Calculated properties

crystal; symmetry; theory; net magnetization [μB/atom]
NASICON-type NaSn2P3O12; R-3, No. 148; DFT-r2SCAN; 0.00
Ti3La4O12; R-3, No. 148; DFT-r2SCAN; 0.00
InTlTeO6; P42nm, No. 102; r2SCAN+rVV10; 0.00
ScCdTeS; I4/mmm, No. 139; DFT-r2SCAN; 0.00